First-principles data

formula, space group, functional, mean linear thermal expansion at 300 K in the full quasi-harmonic approximation by HSE06 [10⁻⁶/K], expt.
orthorhombic LaYO3, Pnma, fully quasi-harmonic phonons in HSE06 (with r2SCAN's k-mesh correction), 7.5, "LaYO3 (Pnma): linear thermal expansion coefficient = 11.4 10⁻⁶/K (doped with 10 mol% Sr, moist air, dilatometry)"